First-principles data

At the binary-encounter-Bethe (BEB) theory on G0W0 levels//ωB97X-D3(BJ) level, gaseous IrCl3(NH2) (name: amidotrichloroiridium) (remark: not checked against measurements) shows a peak total electron-impact ionization cross section of 19.3 Å² and an electron energy at the peak of the ionization cross section of 71 eV.

According to binary-encounter-Bethe (BEB) theory on Hartree-Fock orbitals with an ωB97M-V threshold, gaseous BH3(SMe2) (name: (dimethyl sulfide)trihydridoboron) (remark: this method missed its lab check) has a peak total electron-impact ionization cross section of 12.2 Å².

According to binary-encounter-Bethe (BEB) theory on Hartree-Fock orbitals with an ωB97M-V threshold, gaseous InBr2 (name: indium dibromide) (remark: this method missed its lab check) has a peak total electron-impact ionization cross section of 11.8 Å².

According to binary-encounter-Bethe (BEB) theory on G0W0 levels//ωB97X-D3(BJ), gaseous NbF5(CO) (name: carbonylpentafluoroniobium) (remark: not checked against measurements) has a peak total electron-impact ionization cross section of 12.3 Å² and an electron energy at the peak of the ionization cross section of 114 eV.